compound  space group  case  theory  bulk modulus [GPa]
rhombohedral BiKTe2  R-3m  in the unit cell of TlBiTe2  PBE  31